* SrLaAs₂O₈ (space group No. 82), Srᵢ×, 24-atom host supercell, chemical potentials taken from the elemental phases: MACE-MPA-0 (machine-learned potential) formation enthalpy -4.40 eV